Calculated properties

| Compound | Space group | System | Functional | Result |
|---|---|---|---|---|
| Ga2TeSe2 | Cc, no. 9 | - | r2SCAN+rVV10 and r2SCAN | largest longitudinal e 0.29 C/m²; largest longitudinal d 4.7 pC/N; largest shear d 8.4 pC/N; size of hydrostatic d 3.7 pC/N; largest longitudinal g 50.2 mV m/N; largest thickness coupling k2 1.0 % |
| Dy3CuGeS7 | P63, no. 173 | 300 K | r²SCAN | median free path (heat carriers) 40 nm; median speed (heat carriers) 2.3 km/s; median lifetime (heat carriers) 15 ps |